Calculated properties

## Ni2PBr [P-4m2]
PET-OMat-S (machine-learned potential) results
shear modulus (VRH average): 13.59 GPa
isotropic Young's modulus in the Voigt–Reuss–Hill (VRH) scheme: 38.28 GPa
elastic constant C11: 100.4 GPa
elastic constant C12: 24.56 GPa
elastic constant C13: 67.46 GPa
elastic constant C33: 169.3 GPa

## SrCaHf2O6 [Cmmm]
r2SCAN+D3(BJ)-ATM results
shear modulus (VRH average): 106.2 GPa
isotropic Young's modulus in the Voigt–Reuss–Hill (VRH) scheme: 263.3 GPa
ν_VRH: 0.240
longitudinal acoustic velocity (polycrystalline average): 6.534 km s⁻¹
isotropic aggregate V_S: 3.823 km s⁻¹

## VCo4Si10 [I4/mmm]
MACE-MPA-0 (machine-learned potential) results
shear modulus (VRH average): 65.63 GPa
isotropic Young's modulus in the Voigt–Reuss–Hill (VRH) scheme: 172.7 GPa
elastic constant C11: 236.9 GPa
elastic constant C12: 87.93 GPa
elastic constant C13: 136.2 GPa
elastic constant C33: 213.8 GPa

## MgHf2Ti [Pmm2]
SevenNet-0 (machine-learned potential) results
shear modulus (VRH average): 19.34 GPa
isotropic Young's modulus in the Voigt–Reuss–Hill (VRH) scheme: 54.00 GPa

## Zn2Hg3SeTe4 [Imm2]
Stillinger-Weber (force field) results
shear modulus (VRH average): 17.19 GPa
isotropic Young's modulus in the Voigt–Reuss–Hill (VRH) scheme: 46.05 GPa
ν_VRH: 0.339
longitudinal acoustic velocity (polycrystalline average): 3.127 km s⁻¹
isotropic aggregate V_S: 1.542 km s⁻¹
θ_D from the mean sound velocity: 165.2 K

## MgZnW2O8 [P2]
PET-OMat-S (machine-learned potential) results
shear modulus (VRH average): 62.18 GPa
isotropic Young's modulus in the Voigt–Reuss–Hill (VRH) scheme: 161.9 GPa
ν_VRH: 0.302
longitudinal acoustic velocity (polycrystalline average): 5.579 km s⁻¹
isotropic aggregate V_S: 2.973 km s⁻¹
θ_D from the mean sound velocity: 437.9 K

## ZrScInC [P-6m2]
PET-OMat-S (machine-learned potential) results
shear modulus (VRH average): 54.55 GPa
isotropic Young's modulus in the Voigt–Reuss–Hill (VRH) scheme: 135.7 GPa
elastic constant C11: 189.3 GPa
elastic constant C12: 61.76 GPa
elastic constant C13: 42.14 GPa
elastic constant C33: 137.9 GPa

## Co2Cu2InAl [P-6m2]
PET-OMat-S (machine-learned potential) results
shear modulus (VRH average): 37.46 GPa
isotropic Young's modulus in the Voigt–Reuss–Hill (VRH) scheme: 102.2 GPa
elastic constant C11: 192.3 GPa
elastic constant C12: 130.5 GPa
elastic constant C13: 58.68 GPa
elastic constant C33: 244.8 GPa

## Pb2SnTiO6 [Pmm2]
SevenNet-0 (machine-learned potential) results
shear modulus (VRH average): 30.41 GPa
isotropic Young's modulus in the Voigt–Reuss–Hill (VRH) scheme: 78.57 GPa
ν_VRH: 0.292
longitudinal acoustic velocity (polycrystalline average): 3.730 km s⁻¹
isotropic aggregate V_S: 2.022 km s⁻¹
θ_D from the mean sound velocity: 271.7 K

## 1T-ZrSe2 [P-3m1]
rVV10 results
shear modulus (VRH average): 22.60 GPa
isotropic Young's modulus in the Voigt–Reuss–Hill (VRH) scheme: 55.91 GPa
ΔE (vs. P21/c phase): -88.44 meV per atom
ν_VRH: 0.237

## Hf5TiN6 [P2/m]
PET-OMat-S (machine-learned potential) results
shear modulus (VRH average): 139.7 GPa
isotropic Young's modulus in the Voigt–Reuss–Hill (VRH) scheme: 353.2 GPa
ν_VRH: 0.265
longitudinal acoustic velocity (polycrystalline average): 5.915 km s⁻¹
isotropic aggregate V_S: 3.346 km s⁻¹
θ_D from the mean sound velocity: 492.8 K

## Ga4SbAs3 [P-43m]
GFN1-xTB (tight binding) results
shear modulus (VRH average): 25.20 GPa
isotropic Young's modulus in the Voigt–Reuss–Hill (VRH) scheme: 65.89 GPa
elastic constant C11: 81.35 GPa
elastic constant C12: 44.74 GPa
elastic constant C44: 31.22 GPa
ν_VRH: 0.307